| formula | case | theory | remark | result |
|---|---|---|---|---|
| gaseous NiCl2(cod) | name: dichloro(1,5-cyclooctadiene)nickel | PBE0-D3(BJ)//ωB97X-D3(BJ) | not checked against measurements; the double hybrid and the other functionals disagree | anion vertical detachment energy 2.55 eV |
| gaseous Hf(OH) | name: hydroxohafnium | PBE0-D3(BJ)//ωB97X-D3(BJ) | not checked against measurements; not a one-electron transition, so may not be a spectrum's first strong band; more diffuse functions might bind the anion more; the ion is at best metastable | anion vertical detachment energy 0.17 eV |
| gaseous Co(C2Me2)(CO)(NO) | name: (2-butyne)(carbonyl)(nitrosyl)cobalt | r2SCAN-D4//ωB97X-D3(BJ) | not checked against measurements; not a one-electron transition, so may not be a spectrum's first strong band | anion vertical detachment energy 1.47 eV |
| gaseous GaH3(NH3) | name: amminetrihydridogallium | CCSD(T)//ωB97X-D3(BJ) | not checked against measurements; the ion is at best metastable | anion vertical detachment energy (the anion is in loosely held pieces) 1.12 eV |
| gaseous MoCpMe(CO) | name: carbonyl(cyclopentadienyl)(methyl)molybdenum | r2SCAN-D4//ωB97X-D3(BJ) | not checked against measurements | anion vertical detachment energy 1.47 eV |
| gaseous WCp(NO) | name: (cyclopentadienyl)(nitrosyl)tungsten | PBE0-D3(BJ)//ωB97X-D3(BJ) | not checked against measurements | anion vertical detachment energy 1.52 eV |
| gaseous AlH3(PMe3) | name: trihydrido(trimethylphosphine)aluminium | PBE0-D3(BJ)//ωB97X-D3(BJ) | not checked against measurements; the ion is at best metastable | anion vertical detachment energy (the anion is in loosely held pieces) 1.34 eV |
| gaseous SiF2(NH3) | name: amminedifluorosilicon | B2GP-PLYP-D3(BJ)//ωB97X-D3(BJ) | not checked against measurements; the ion is at best metastable | anion vertical detachment energy (the anion is in loosely held pieces) 0.73 eV |
| gaseous Te(CF3)Cl | name: chloro(trifluoromethyl)tellurium | ωB97M-V//ωB97X-D3(BJ) | not checked against measurements; spin-contaminated | anion vertical detachment energy 3.67 eV |
| gaseous ZrEt | name: ethylzirconium | ωB97M-V//ωB97X-D3(BJ) | not checked against measurements | anion vertical detachment energy 0.67 eV |
| gaseous MnI3 | name: manganese triiodide | B2GP-PLYP-D3(BJ)//ωB97X-D3(BJ) | not checked against measurements; includes a large, rough spin-orbit shift; probably a little low, as the bonds to iodine come out too short | anion vertical detachment energy 4.69 eV |
| gaseous Fe(chd)(CO)2 | name: dicarbonyl(1,3-cyclohexadiene)iron | B2GP-PLYP-D3(BJ)//ωB97X-D3(BJ) | not checked against measurements; spin-contaminated | anion vertical detachment energy 2.22 eV |